Computed values

perturbation theory (r2SCAN) run on Zn5SeS4 (space group I-4m2) finished: electronic dielectric constant supplied to AMSET = 5.6
perturbation theory (r2SCAN) run on stannite-type copper zinc germanium sulfide finished: electronic dielectric constant supplied to AMSET = 8.1
perturbation theory (r2SCAN) run on BaBi₂O₆ (space group #162) finished: electronic dielectric constant supplied to AMSET = 4.0
perturbation theory (r2SCAN) run on MgIn₂N₂ (space group #166) finished: electronic dielectric constant supplied to AMSET = 9.0
perturbation theory (r2SCAN) run on Cd₃Te₂S (space group #9), temperature: 600, bands: hse06, carriers: electrons, doping: 19 finished: electronic dielectric constant supplied to AMSET = 7.0
perturbation theory (r2SCAN) run on CuAuS (space group Cmcm) finished: electronic dielectric constant supplied to AMSET = 10.0
perturbation theory (r2SCAN) run on 2H-LiNbSe₂ finished: electronic dielectric constant supplied to AMSET = 12.7
perturbation theory (r2SCAN) run on Cu₃TaTe₂Se₂ (space group #35) finished: electronic dielectric constant supplied to AMSET = 7.8